{"compound": "amorphous-phase La2Si2O7", "system": "one N2 molecule", "method": "r2SCAN+rVV10", "remark": "not checked against measurements; a learned potential made the glass; in some cells a lower site may be missing", "median lowest-site insertion energy E_ins (5 cells, free-gas reference, negative = bound) [eV]": 0.25, "solution energy E_sol including ZPE at the lowest-energy site (vs. the free gas, negative = bound, median of 5 cells) [eV]": 0.30}
{"compound": "amorphous As2Se3", "system": "one CH4 molecule", "method": "r2SCAN+rVV10", "remark": "not checked against measurements; a learned potential made the glass", "median lowest-site insertion energy E_ins (5 cells, free-gas reference, negative = bound) [eV]": -0.12, "solution energy E_sol including ZPE at the lowest-energy site (vs. the free gas, negative = bound, median of 5 cells) [eV]": -0.07}
{"compound": "amorphous-phase SnO2", "system": "one N2 molecule", "method": "rev-vdW-DF2 on r2SCAN+rVV10 geometries", "remark": "not checked against measurements; a learned potential made the glass; for the intact gas, which may also react with the glass", "median lowest-site insertion energy E_ins (5 cells, free-gas reference, negative = bound) [eV]": 1.99}